According to HSEsol, F_O in monoclinic HfO2 (charge-state-specific ground-state geometry) (remark: not checked against measurements) has a relaxation volume (charge -1, Fermi level at the valence band top) of 6.3 Å³, a relaxation volume (charge -1, Fermi level at the conduction band bottom) of 4.5 Å³, a slope of the formation energy with tensile biaxial strain in the (001) plane (charge -1, Fermi level at the valence band top) of -84 meV/% and a slope of the formation energy with tensile strain under uniaxial stress along [100] (charge -1, Fermi level at the valence band top) of -102 meV/%.

According to optB88-vdW//r2SCAN+rVV10, the reaction RuCp2 → C10H9Ru* + H* (by C-H scission; RuCp2 = bis(cyclopentadienyl)ruthenium) at a full inhibitor layer of butylphosphonic acid (bound by BuPO3H2 → PC4H10O3* + ½ H2; 5.7 per nm²) on bare Ru(0001) (1.57 nm² cell) (remark: not checked against measurements; a structure isn't fully relaxed; an inhibitor lifts off the surface, over an unknown barrier; from a constrained structure, not a true saddle; includes a rearrangement of the surface; the inhibitors move aside, over an unknown barrier; the reference layer relaxed to a lower form) has a transition-state energy (relative to the separated reactants) of 4.46 eV, an activation barrier (from the adsorbed state) of 5.18 eV and a shift of the transition-state energy by the inhibitor (inhibited less uninhibited surface, each at its best site) of 6.02 eV.

At the r²SCAN level, Sr_Al in wurtzite AlN (P63mc) (charge state -1) (remark: such values missed their lab check) shows an initial-state N 1s binding-energy shift from the perfect crystal (mean over 3 atoms 2.3 Å from the defect's centre) of -1.57 eV, an initial-state N 1s binding-energy shift from the perfect crystal (one atom 2.4 Å from the defect's centre) of -1.15 eV and an initial-state N 1s binding-energy shift from the perfect crystal (one atom 3.0 Å from the defect's centre) of -0.12 eV.

According to r²SCAN, an O atom (bonded to 2 In, 1 Ga and 1 Zn; 2.82 Å from the defect) at an O vacancy holding two H (charge +2; as one H on metal and a hydroxyl; the missing O was bonded to 2 Ga and 1 Zn; nearest metals Ga at 1.8 Å, Zn at 1.9 Å, Ga at 2.4 Å, In at 2.8 Å and Zn at 3.6 Å) in a-InGaZnO4 (cooling rate 270 K/ps) (remark: such values missed their lab check; a learned potential made the glass; includes a lasting rearrangement of the glass) has a quadrupole coupling C_Q of ¹⁷O of 2.25 MHz and a field-gradient asymmetry η of 0.06.